First-principles data

Formula & Space group & Case & Theory & Remark & Result \\
\hline
sphalerite ZnSe & - & Rh$_{Zn}$ center & r2SCAN with HSE06 band edges & such peaks were too low in GaN & PL band maximum ħω_max for radiative capture of a CBM electron in charge state +1 1.70 eV \\
ordered Ga$_{0.75}$Al$_{0.25}$P & P-43m & Ca$_{Ga}$ center, alloy with ordered site occupancies & r2SCAN with HSE06 band edges & such peaks were too low in GaN; this method missed its lab check on levels & PL band maximum ħω_max for radiative capture of a CBM electron in charge state 0 1.70 eV \\
rhombohedral YOF & - & Fe$_{Y}$ center & r2SCAN with HSE06 band edges & such peaks were too low in GaN; this method missed its lab check on levels & luminescence band maximum for radiative capture of a hole by the defect with charge -1 2.75 eV \\
stibnite Sb$_2$S$_3$ & Pnma & Ag$_{i}$ center & r2SCAN+rVV10 with HSE06 band edges & a lower state may be missing; such peaks were too low in GaN & luminescence band maximum for radiative capture of a hole by the defect with charge -1 0.76 eV \\
zinc blende BP & F-43m & Mn$_{i}$ center & r2SCAN with HSE06 band edges & a lower state may be missing; such peaks were too low in GaN & luminescence band maximum for radiative capture of a hole by the defect with charge -1 1.38 eV \\
ordered Ga$_{0.25}$Al$_{0.75}$P & P-43m & Sb$_{Al}$ center, alloy with ordered site occupancies & r2SCAN with HSE06 band edges & such peaks were too low in GaN & luminescence band maximum for radiative capture of a hole by the defect with charge +1 0.96 eV \\
ferroelectric TaLiO$_3$ & - & Au$_{Li}$ center & r2SCAN with HSE06 band edges & such peaks were too low in GaN & PL band maximum ħω_max for radiative capture of a CBM electron in charge state +2 1.88 eV \\
ordered Ga$_{0.125}$Al$_{0.875}$N & Cm & Ir$_{Al}$ center, ordered alloy, Wyckoff position 4b, coordinated by 4 N at an average distance of 1.89 Å & r2SCAN with HSE06 band edges & such peaks were too low in GaN & PL band maximum ħω_max for radiative capture of a CBM electron in charge state +1 2.27 eV \\